{"compound": "amorphous SiO2 film surface with an areal OH density of 4.1/nm²", "system": "reaction O-H* + MoCl5 → O-MoCl4* + HCl at a full inhibitor layer of HCOOH (bound by HCOOH + OH* → CHO2* + H2O; 4.1 per nm²), less one molecule per cell,, A = 1.45 nm² per cell", "method": "r²SCAN+rVV10", "remark": "not checked against measurements; one patch of a glass that a learned potential made; the slab has a lower form", "transition-state level, with the zero of energy at the separated reactants [eV]": 0.71, "activation energy from the adsorbed state [eV]": 1.69, "shift of the transition-state energy by the inhibitor, inhibited less uninhibited surface, each at its best site [eV]": 1.12, "reaction energy with the products still adsorbed, referenced to the separated reactants [eV]": -0.29, "reaction energy from the separated reactants to the separated products [eV]": 0.11}
{"compound": "wurtzite AlN", "system": "(0001) film at +2% biaxial strain, uniform polarization reversal through the layered hexagonal structure", "method": "GGA-PBEsol", "remark": "the same calculation in r2SCAN+rVV10 missed its lab check; real films switch at far lower fields", "intrinsic coercive field from the maximum slope of the switching path, forward [MV/cm]": 26.9, "E_c (intrinsic, max. path slope, backward) [MV/cm]": 26.7}
{"compound": "clean TiN (100) facet", "system": "reaction [C4H9O3P]H* + MoO2Cl2 → [C4H9O3P]MoO2Cl* + HCl at a full inhibitor layer of butylphosphonic acid (bound by BuPO3H2 → PC4H10O3* + ½ H2; 5.6 per nm²), less one molecule per cell,, in-plane cell area 1.78 nm², pressure of the gas 10 Pa", "method": "transition-state theory on rev-vdW-DF2//r²SCAN+rVV10", "remark": "not checked against measurements; from a constrained structure, not a true saddle; the adsorbed precursor is ionized, so this holds only at about one per cell; the top may be a constrained point on the way into the layer; with estimated vibrations", "log10 of the site-normalised net rate (s⁻¹) at 250 °C, parallel reactions not considered": -4.7, "log10 of the site-normalised net rate (s⁻¹) at 400 °C, parallel reactions not considered": -4.0, "log10 of the site-normalised net rate (s⁻¹) at 550 °C, parallel reactions not considered": -3.5}
{"compound": "CH3OH on Al/Co-terminated CoAl(110)", "method": "detailed balance with unit sticking on rev-vdW-DF2", "remark": "this method missed its lab check on binding energies", "base-10 logarithm of the desorption rate constant in s⁻¹ at 200 °C": 9.9, "base-10 logarithm of the desorption rate constant in s⁻¹ at 300 °C": 10.8, "base-10 logarithm of the desorption rate constant in s⁻¹ at 400 °C": 11.4}
{"compound": "amorphous HfO2 with 6.7 OH per nm²", "system": "tetrakis(dimethylamido)hafnium adsorbed on a full inhibitor layer of ethanethiol (bound by EtSH + OH* → C2H5S* + H2O; 3.3 per nm²), 1.19 nm² cell, gas at 10 Pa", "method": "transition-state theory on optB88-vdW//r²SCAN+rVV10", "remark": "not checked against measurements; one patch of a glass that a learned potential made; with estimated vibrations", "log10 θ_eq of the intact molecule at 250 °C, neglecting reactions": -12.8}
{"compound": "Si2* → 2 Si* on Ru(0001)", "method": "r²SCAN+rVV10//rev-vdW-DF2", "remark": "not checked against measurements; an adsorbate's atoms are at most weakly bonded to each other", "reaction energy with each species adsorbed separately [eV]": -0.22}
{"compound": "amorphous In-Ga-Zn oxide (In:Ga:Zn = 3:1:2)", "system": "Ga atom (bonded to 4 O; 3.70 Å from the defect) at an O vacancy holding one H (charge -1; as H on metal; the missing O was bonded to 2 In, 1 Ga and 1 Zn; nearest metals Ga at 1.9 Å, Zn at 1.9 Å, In at 2.1 Å, In at 2.3 Å and In at 3.7 Å)", "method": "r²SCAN", "remark": "not checked against measurements; a learned potential made the glass; metals trap two of the electrons, and in HSE06 such forms are almost never as stable as charge +1; without the cell's charged background, about 0.2 eV higher per unit of positive charge; with the core hole its sign may differ", "initial-state ΔBE(Ga 1s) vs. the Ga mean in the defect-free film [eV]": -0.27, "initial-state chemical shift of the Ga 1s XPS binding energy from the same atom's defect-free value [eV]": -0.08}
{"compound": "layered h-AlN (constrained flat) doped with 8.33 cat.% Mg and with O on 8.33% of the anion sites", "system": "σ = 0, single SQS configuration, Al44Mg4N44O4", "method": "r²SCAN", "remark": "not checked against measurements", "energy difference from the wurtzite phase, E − E_wurtzite [meV per formula unit]": 189.2}
{"compound": "gaseous Hf(MeCp)F3", "method": "PBE0-D3(BJ)", "μ [D]": 3.57, "HOMO energy, E_HOMO [eV]": -7.58, "computed HOMO/LUMO gap, ΔE_H-L [eV]": 6.95, "ZPE [kJ mol⁻¹]": 309.6, "S°_298 [J/(mol K)]": 448, "harmonic frequency of the strongest IR band [cm^-1]": 620}
{"compound": "amorphous InGaZnO4", "system": "O atom (bonded to 1 In, 1 Ga and 2 Zn; 2.94 Å from the defect) at interstitial H (charge -1; as a hydroxyl; nearest metals Zn at 2.6 Å, Zn at 2.7 Å, In at 2.7 Å, Ga at 3.1 Å and Ga at 3.3 Å)", "method": "LAK on r²SCAN geometries", "remark": "such values missed their lab check; a learned potential made the glass; metals trap two of the electrons, and in HSE06 such forms are almost never as stable as charge +1; includes a lasting rearrangement of the glass", "¹⁷O NMR quadrupolar coupling parameter C_Q [MHz]": 1.99}
{"compound": "1T-SnSe2 (monolayer, free-standing), defect: V_Se", "method": "dielectric-dependent range-separated hybrid r²SCAN", "favored charge state with the Fermi energy at the gap centre [e]": 1, "largest stable q (signed) [e]": 2, "lowest accessible stable charge state q [e]": 0.00}
{"compound": "isolated neutral Cl–Ru diatomic system", "system": "lowest-energy state found, with respect to the isolated atoms", "method": "scalar-relativistic ωB97M-V", "remark": "not checked against measurements", "interatomic potential at 0.25 Å [eV]": 8046.1, "interatomic potential at 0.3 Å [eV]": 5323.2, "interatomic potential at 0.35 Å [eV]": 3704.7, "interatomic potential at 0.4 Å [eV]": 2584.8, "interatomic potential at 0.45 Å [eV]": 1845.7, "interatomic potential at 0.5 Å [eV]": 1356.2}
{"compound": "Ca/Ti co-substituted wurtzite Al0.67Sc0.33N with cation-site fractions of 4.17% Ca and 4.17% Ti", "system": "σ = 0, single SQS configuration, Al28Sc16Ti2Ca2N48", "method": "r²SCAN+rVV10", "effective coordination number of Al": 4.0, "average bond length of Al [Å]": 1.911, "effective coordination number of Sc": 4.0, "average bond length of Sc [Å]": 2.078, "effective coordination number of Ti": 3.9, "average bond length of Ti [Å]": 1.939}
{"compound": "gaseous [RhCl(cod)]2", "system": "cod: 1,5-cyclooctadiene", "method": "ωB97M-V//PBE0-D3(BJ)", "ground-state spin multiplicity, M = 2S + 1": 1}
{"compound": "θ-Al2O3", "space_group": "C2/m", "system": "vacancy of Al, in its lowest form at each charge", "method": "HSE", "remark": "a doubtful state; the supercell may bias an open shell's anisotropy; not checked against measurements", "defect level E(-2/-3) − E_v, hydrostatic strain with ΔV/V₀ = -1.5% [eV]": 2.518, "defect level E(-2/-3) − E_v, hydrostatic strain with ΔV/V₀ = +1.5% [eV]": 2.491, "(-2/-3) charge transition level above the VBM at -2% biaxial strain in the (001) plane [eV]": 2.422, "(-2/-3) charge transition level above the VBM at +2% biaxial strain in the (001) plane [eV]": 2.514, "(-2/-3) charge transition level above the VBM at -1% strain under uniaxial stress along [100] [eV]": 2.487, "(-2/-3) charge transition level above the VBM at +1% strain under uniaxial stress along [100] [eV]": 2.519}
{"compound": "single bismuth atom on free-standing monolayer 1H-MoS2 with O in place of both S atoms of one column", "method": "r²SCAN+rVV10", "remark": "not checked against measurements; assumes that the spin changes freely", "activation energy for penetration of the sheet from the site where it lands [eV]": 7.34}
{"compound": "an O vacancy with added 2 F near the interface of amorphous Al2O3 on bixbyite In2O3(001)", "system": "0.1 Å into the amorphous Al2O3 from interface 1", "method": "HISS", "remark": "one site in one model; includes a wider rearrangement of the stack; not checked against measurements", "−ΔE for the capture of 2 free F atoms, with q = 0 before and after capture [eV]": 9.77, "binding energy (positive if bound) relative to 2 free F atoms (Fermi level at the CBM of bixbyite In2O3) [eV]": 9.77}
{"compound": "polar orthorhombic ZrO2", "system": "Rh-for-Zr substitution", "method": "DD-RSH-CAM", "remark": "less sure for a partly filled d or f shell; the carriers may be the host's own; a charge may not be stable", "transition level ε(3+/2+) measured from the VBM [eV]": 0.46, "transition level ε(3+/2+) measured down from the CBM [eV]": 6.01}
{"compound": "otherwise H-terminated 4H-SiC(0001) with bilayer steps", "system": "reaction SiHCl3(g) → SiCl3* + H* (dissociative adsorption; SiCl3 goes to the Si atom and H to the C atom) at an atom of a step's edge and a top atom bonded to it (bare C and bare Si), A = 2.62 nm² per surface cell", "method": "HSE06-D3(BJ)//r²SCAN+rVV10", "remark": "not checked against measurements", "E_ads before reaction (negative = bound) [eV]": -0.81, "energy of the product relative to the separated reactants [eV]": -3.18}
{"compound": "one silver atom on an unsupported 1H-WS2 monolayer with a pair of sulfur vacancies stacked directly above one another in the two faces", "system": "as adsorbed", "method": "r²SCAN+rVV10", "QTAIM charge of Ag [e]": 0.18, "atomic moment of silver by Hirshfeld analysis [μ_B]": 0.03, "net spin moment [μ_B]": 1, "r_min(Ag–W) [Å]": 2.79}
{"compound": "solid Pr(C5HMe4)3 (C5HMe4 has SMILES Cc1c(C)c(C)[cH-]c1C)", "system": "molecular crystal, sp. gr. R-3, Z(primitive) = 2", "method": "rev-vdW-DF2", "ρ_calc [g/cc]": 1.456, "lattice constant a [Å]": 15.584, "lattice constant c [Å]": 16.419, "lowest Γ-point optical phonon wavenumber [cm^-1]": 32}
{"compound": "the gas-phase dissociative electron attachment e⁻ + ZnH(SiH3) → Zn(SiH3)⁻ + H", "method": "r²SCAN-D4//ωB97X-D3(BJ)", "remark": "not checked against measurements", "reaction threshold energy from thermochemistry at 0 K [eV]": 1.95}
{"compound": "MgO", "space_group": "#225", "system": "struck O lattice atom, E_PKA = 20.6 eV, one run, T = 0 K, 184 atoms, CN = 6 (Mg), initial velocity ≈3° off [110] and 44° off the PKA→bonded neighbor vector, impact parameter b = 0.2 Å to O 3.0 Å ahead", "method": "RPBE on r²SCAN geometries", "remark": "not checked against measurements", "maximum potential energy along the trajectory relative to the perfect crystal [eV]": 16.05}
{"compound": "Pca2_1 Hf0.5Zr0.5O2:(Gd,Si) with 6.25% Gd and 3.12% Si on the cation sublattice and 1.56% charge-compensating V_O on the O sublattice", "system": "zero stress, single Zr15Hf14Gd2SiO63 SQS, homogeneous polarization switching via the tetragonal phase", "method": "GGA-PBEsol", "remark": "not checked against measurements", "ferroelectric switching energy barrier [meV per formula unit]": 42.1, "energy difference between the reversed and initial states at fixed dopant positions [meV per formula unit]": 29.7, "spontaneous polarization P_s (half the switched charge along c) [μC/cm2]": 44.5}